DFT results

Compound	Case	Method	Remark	Result
F_O defect in amorphous InGaZnO4	O site with Ga–O = 1.83 Å and In–O = 2.11, 2.18, 2.27 Å before defect formation	HISS	a learned potential made the glass; not checked against measurements; one site in one model	ΔE_rxn of O vacancy filling (½F2 reference, charge 0 → +1, EF = EC, negative when favored) -4.41 eV; ΔE_rxn of O vacancy filling (½F2 reference, charge +2 → +1, EF = EC, negative when favored) -5.72 eV
N_O defect in amorphous In2O3	at an O position whose bonds to In were 2.06, 2.13, 2.21 and 2.44 Å long before the defect was created	HSE06	a learned potential made the glass; not checked against measurements, and a related check on crystals missed; one site in one model	ΔE_rxn of O vacancy filling (½N2 reference, charge 0 → -1, EF = EC, negative when favored) 1.16 eV